{"formula": "4H-silicon carbide", "sg": "P63mc, No. 186", "case": "C self-interstitial adjacent to interstitial H, 4H polytype, charge 0, spin 1/2, about Cs symmetry, nucleus: Si with 4 C at 1.77 to 1.89 Å, 1.77 Å from the atom with the most spin", "xc": "r²SCAN on HSE06 geometries", "N↑ − N↓ in the atom's Voronoi cell [electrons]": 0.005}
{"formula": "a shorted capacitor of wurtzite Al0.67Sc0.33N (0001) between Au(111) electrodes", "case": "8 cation planes thick, ordered alloy with zigzag chains of the rarer cation, fcc Au strained to fit the film, abrupt single-domain model", "xc": "r²SCAN+rVV10", "remark": "not checked against measurements", "average out-of-plane polar displacement of cations relative to anions in the bulk [Å]": 0.50}
{"formula": "a-InGaZnO (In:Ga:Zn = 2:2:1)", "case": "Ga atom (bonded to 4 O at 1.80 to 1.88 Å), defect-free, melt-quenched sample 3", "xc": "r2SCAN meta-GGA", "remark": "such values missed their lab check; a learned potential made the glass", "⁷¹Ga NMR quadrupolar coupling parameter C_Q [MHz]": 15.6, "asymmetry parameter η of the electric field gradient tensor": 0.80}
{"formula": "β polymorph of Ga2O3 (C2/m) with 6.3×10²⁰ tungsten atoms per cm³ in place of 1.67% of its gallium atoms", "case": "periodic array of neutral dopants, site beside 6 O, at the undoped r2SCAN lattice, site symmetry m", "xc": "r2SCAN meta-GGA", "remark": "not checked against measurements; dopant states pin the Fermi level, so the carrier count is an estimate", "SOC correction to E_F − E_C in a rigid-band model of the pristine host at equal electron density [eV]": 0.000}
{"formula": "hydroxylated tetragonal SrTiO3(001), SrO-ended, with 3.3 OH that bridge two Sr and 3.3 lattice OH per nm²", "case": "etch step *Sr + *OH + HCl(g) → *Sr-Cl + H2O(g) (HCl turning OH into H2O, with its Cl going to Sr), 1.21 nm² cell", "xc": "HSE06-D3(BJ)//r²SCAN+rVV10", "remark": "not checked against measurements; the surface is metastable, as it has a lower form", "reaction energy at infinite separation of both reactants and products [eV]": -0.60, "E_rxn at the best site found, isolated reactants to isolated products [eV]": -1.25, "reaction energy from the separated reactants to the adsorbed products, before desorption [eV]": -1.81}
{"formula": "aqueous HF + H3O⁺ etch step on SiN_x (cage cluster Si4(NH)6, Si-N bond broken at corner SiH-NH, other corners H-passivated)", "case": "with 3 extra water molecules treated explicitly, 1 mol L⁻¹ preassembled etchant, via an associative pathway", "xc": "PBE0-D3(BJ)/SMD//B3LYP-D4", "remark": "this method missed its lab check; in ωB97M-V/SMD the path only runs downhill; ωB97M-V's Si-N barriers are far below those from measured etch rates", "effective activation Gibbs energy at 25 °C (maximum rise above the lowest preceding minimum, reactants included) [kJ mol⁻¹]": 1.2, "common logarithm of the transition-state theory (TST) rate per bond per second with 1 molar pre-associated etchant at 25 °C": 12.6}
{"formula": "zinc-blende AlP", "sg": "F-43m", "case": "Mo on Al's site, charge +1, 2 unpaired electrons, no free-carrier scattering", "xc": "HSE06 (partly with r²SCAN force constants) + T-matrix and Boltzmann transport", "remark": "the same calculation in r2SCAN missed its lab check on dopants that give free carriers; the defect's scattering is probably a little low; leaves out scattering by the defect's spin or reorientation", "defect concentration for a 10% reduction in lattice thermal conductivity at 300 K [cm⁻³]": 4.3e+18, "defect concentration for a 50% reduction in lattice thermal conductivity at 300 K [cm⁻³]": 7.6e+19}
{"formula": "bare NiSi(010), in the setting Pnma, whose b is the shortest axis", "case": "Ge atom (in GeH3; bonded to 3 H, and to Si and 2 Ni of the surface) of reacted GeH4 (split into GeH3 (on Ni and Si) and H (on Si)), coverage 0.89 per nm²", "xc": "r²SCAN+rVV10", "remark": "the thin slab distorts; the surface is metastable, as it has a lower form; other products may be lower", "shortest Ge–H bond [Å]": 1.53, "Ge-H bond length (max) [Å]": 1.73, "distance from adsorbate Ge to the bonded surface Si atom [Å]": 2.38, "shortest Ge–Ni_surf bond distance [Å]": 2.41, "length of the longest bond from germanium to surface nickel [Å]": 2.60, "height along the surface normal, measured from the adsorbate-free slab's topmost heavy atom [Å]": 1.8}